DFT (r2SCAN) gives the point defect Li_i in Al3YN4 (Cm, #8) (ordered alloy) a shortest Li–N bond length, q = +1 of 2.07 Å.